DFT results

Calculations on CoTaNbSe₆ (Cm) with r2SCAN+rVV10 yield a Ta–neighbour distance averaged over the 7 closest atoms of 2.626 angstrom and a Nb–neighbour distance averaged over the 7 closest atoms of 2.631 angstrom. Calculations on a neutral He interstitial in Pd9CuBi2 (P4/mmm) (24-atom cell) with r2SCAN meta-GGA yield a density of states within about 0.4 eV of the Fermi energy of 0.528 states/eV per atom.